According to r2SCAN+U, cubic potassium cobalt fluoride (K2CoF6) (Fm-3m) has a mean Bader charge (K) of 0.91 e, a mean Bader charge (Co) of 1.98 e and a mean Bader charge (F) of -0.63 e.
At the r2SCAN meta-GGA level, orthorhombic Ni5CuZn6 intermetallic (Cmmm) shows an interband ε2 (0.5 eV) of 34, an interband ε2 (0.75 eV) of 15, an interband ε2 (1 eV) of 14, an interband ε2 (1.25 eV) of 16, an interband ε2 (1.5 eV) of 15 and an interband ε2 (2 eV) of 10.